DFT results

According to r²SCAN on HSE06 geometries, La on Zr's site in monoclinic ZrO2 (P21/c) (charge +2, spin 3/2, about C1 symmetry, nucleus: O with 3 Zr at 2.16 to 2.30 Å and 1 O at 2.39 Å, with the most spin) (remark: a lower, rearranged state exists) has a C_Q(¹⁷O) of -12.3 MHz and a N↑ − N↓ in the atom's Voronoi cell of 0.709 electrons.
At the transition-state theory on rev-vdW-DF2//r²SCAN+rVV10 level, the reaction O-H* + RuO4 → O-RuO3(OH)* at a full inhibitor layer of butyltrihydroxysilane (bound by Si(nBu)(OH)3 + H* → SiC4H11O2* + H2O; 2.8 per nm²) on a-SiO2 (4.1 OH/nm²) (1.45 nm² supercell, gas pressure 10 Pa) (remark: not checked against measurements; one patch of a glass that a learned potential made; the product can fall back, so it assumes a further step that takes 1 s; the slab has a lower form; with estimated vibrations) shows a log10(net TOF / s⁻¹) at 150 °C, without competing reactions of -25.3, a log10(net TOF / s⁻¹) at 250 °C, without competing reactions of -22.8 and a log10(net TOF / s⁻¹) at 350 °C, without competing reactions of -21.1.
According to rev-vdW-DF2 on r²SCAN+rVV10 geometries, the reaction La-O + H2O → La-OH + H-O of one molecule with one La-O bond in amorphous La2Si2O7 (lowest found in a search over such bonds) (remark: the same calculation in r2SCAN+rVV10 missed its lab check on reaction energies; a learned potential made the glass; the search is unsure in glasses with a metal; the attacked bond doesn't fully break) has an energy change on reaction, starting from the free gas and the gas-free glass (negative when favoured) of -1.73 eV.
At the r²SCAN + Boltzmann transport with a constant relaxation time level, Ca2Sn6Zn3 (Cmcm) (r2SCAN-relaxed structure, c < a < b) (remark: this method missed its lab check on Hall coefficients for a constant mean free path; the mean Hall coefficient's sign depends on the scattering that is assumed) shows an ordinary low-field Hall coefficient R_H for B ∥ a at 295 K (negative for electrons) of 14.6 ×10⁻¹⁰ m³/C, an ordinary low-field Hall coefficient R_H for B ∥ b at 295 K (negative for electrons) of -3.30 ×10⁻¹⁰ m³/C, a low-field ordinary Hall coeff. (295 K, B ∥ c, n-type negative) of 10.2 ×10⁻¹⁰ m³/C and a 295 K ordinary Hall coeff. (low field, avg. over directions, − for electrons, + for holes) of 7.17 ×10⁻¹⁰ m³/C.